Calculated properties

formula & space group & case & method & remark & result \\
\hline
wurtzite GaN & P63mc & Sc on Ga's site next to interstitial N, charge +1, spin 1, about Cs symmetry, nucleus: Ga with 4 N at 1.95 to 1.96 Å, 3.62 Å from the atom with the most spin & HSE06 & the isotropic part lacks core polarization & principal value of A(⁶⁹Ga) closest to zero -4.95 MHz; gallium-69 hyperfine parameter along the principal axis of second-strongest coupling -6.26 MHz; ⁶⁹Ga principal hyperfine coupling constant (largest in magnitude) -6.28 MHz \\
thermal ALD of Ru on Ru(10-11) from Ru(cymene)(chd), then CH3OH & - & doses: 10 Pa for 2 s then 100 Pa for 10 s, with 5 s purges, chd: 1,3-cyclohexadiene, cymene: p-cymene & a mean-field microkinetic model on rev-vdW-DF2 (worse than guessing on published processes) & this model missed its lab check; the model has no sink for the precursor's carbon, so any that stays limits growth; no growth of Ru, with solid C favoured; that may be false, as this functional puts deposition too far uphill; not yet steady & net Ru GPC at 400 °C 0.028 atoms/nm² \\
a-InGaZnO (In:Ga:Zn = 1:4:1) & - & O atom (bonded to 1 In, 2 Ga and 1 Zn; to 1 In and 2 Ga without the defect; 3.41 Å from the defect) at an O vacancy (charge 0; the missing O was bonded to 1 Ga and 2 Zn; nearest metals Zn at 1.5 Å, Ga at 1.7 Å, Zn at 1.9 Å, Ga at 3.2 Å and In at 3.6 Å) & HSE06 on r2SCAN geometries & such values missed their lab check; a learned potential made the glass; includes a lasting rearrangement of the glass & C_Q(¹⁷O) 4.13 MHz \\
interstitial nitrogen in the subsurface region of stepped Ir(211) & - & least strongly bound atom of the N adlayer (9.6 nm⁻², 7 per cell), lowest-energy site at a depth of 2.15 to 4.3 Å, other adatoms remaining on the surface & BEEF-vdW on rescaled rev-vdW-DF2 geometries & the same calculation in rev-vdW-DF2 missed its lab check on pure metals; reference state: metastable, as a structure with two adatoms bonded lies lower & relative energy (on-surface nitrogen taken as zero) 1.44 eV \\